## CeU2O6 in Immm
r²SCAN+U results
absolute local spin moment on Ce including SOC: 0.46 μ_B
absolute local spin moment on U including SOC: 1.44 μ_B
net spin magnetisation including spin-orbit coupling: 3.78 μB per formula unit

## VTeF₂ in P2/c
r²SCAN+U+rVV10 results
absolute local spin moment on V including SOC: 2.24 μ_B

## KLiPuBr6 in P-31c
r²SCAN+U results
absolute local spin moment on Pu including SOC: 3.83 μ_B
net spin magnetisation including spin-orbit coupling: 3.87 μB per formula unit

## CrCu₂Rb₂Te₄ in C2/m
r²SCAN+rVV10 results
absolute local spin moment on Cr including SOC: 3.20 μ_B

## MnPd6Pt2 in C2/m
r2SCAN results
absolute local spin moment on Mn including SOC: 4.09 μ_B

## UCsTe₂F in P2₁/m
r²SCAN+rVV10 results
absolute local spin moment on U including SOC: 1.54 μ_B
net spin magnetisation including spin-orbit coupling: 1.89 μB per formula unit

## AlPtNi₂ in P4/mmm
r2SCAN results
absolute local spin moment on Ni including SOC: 0.48 μ_B
net spin magnetisation including spin-orbit coupling: 0.90 μB per formula unit

## Fe2SnBr6Cl2 in P-3
r²SCAN+U+rVV10 results
absolute local spin moment on Fe including SOC: 3.78 μ_B
absolute local spin moment on Cl including SOC: 0.19 μ_B